1. hexagonal iron indium oxide (Fe3In5O12) in P-6m2, #187: r²SCAN bulk modulus 181 GPa
2. monoclinic SrV3NSe4 in C2/m, #12: r²SCAN+rVV10 density 5.24 g/cm³, energy above competing phases 99 meV/atom, cohesive energy 4.91 eV/atom
3. monoclinic cobalt vanadium oxide (Co2VO5) in C2/c, #15: r²SCAN+U bulk modulus 112 GPa
4. Co2CrSi in Fm-3m: r²SCAN net magnetic moment 1.00 μB/atom
5. monoclinic indium telluride (InTe2) in C2/m, #12: r²SCAN+rVV10 volume 36.9 Å³/atom
6. orthorhombic Sc2ZrCo intermetallic in Cmcm, #63: r²SCAN bulk modulus 78 GPa
7. tetragonal Sr2ScCrAsO3 in P4/nmm, #129: r²SCAN shear modulus 49.8 GPa, Young's modulus 126 GPa
8. monoclinic chromium tin oxide (Cr2SnO5) in C2/c, #15: r²SCAN+U+rVV10 volume 10.4 Å³/atom
9. rhombohedral nickel cobalt oxide (NiCoO3) in R-3, #148: r²SCAN+U+rVV10 net magnetic moment 0.20 μB/atom
10. tetragonal HfInGa2 intermetallic in I4/mmm, #139: PET-MAD, harmonic, on a structure that the potential relaxed and DFT didn't lowest optical phonon at Γ (negative if imaginary) by a learned potential 62 cm⁻¹, highest phonon at Γ without the LO shift by a learned potential 193 cm⁻¹, lowest phonon among the waves that double the cell (negative if imaginary) by a learned potential 36 cm⁻¹, most imaginary phonon (negative, or 0 if there is none) by a learned potential 0 cm⁻¹, top of the phonon spectrum by a learned potential 199 cm⁻¹, mean phonon frequency by a learned potential 123 cm⁻¹
11. trigonal zinc aluminum oxide (ZnAl3O5) in P3, #143: r²SCAN net magnetic moment 0.00 μB/atom
12. monoclinic neodymium titanium vanadium oxide (Nd2TiVO6) in C2/c, #15: r²SCAN formation energy -3.37 eV/atom
13. orthorhombic gallium oxide (GaO) in Pnnm, #58: r²SCAN density 4.81 g/cm³, cohesive energy 4.57 eV/atom
14. monoclinic MgIrAs2Se6 in P21, #4: r²SCAN+rVV10 density 6.00 g/cm³, energy above competing phases 66 meV/atom, cohesive energy 3.63 eV/atom
15. monoclinic lanthanum hafnium niobium oxide (LaHfNbO5) in P21, #4: r²SCAN+rVV10 computed least direct gap 1.77 eV
16. monoclinic vanadium palladium antimonide (V3PdSb3) in P21, #4: r²SCAN+rVV10 largest atomic moment 2.02 μB, magnetisation 0.00 T, size of the spin polarisation at Fermi level 0.00 %